[r²SCAN] Ga3ZnSc4 (Pmm2): volume magnetization μ_0M = 0.10 T, P(E_F) = 17 %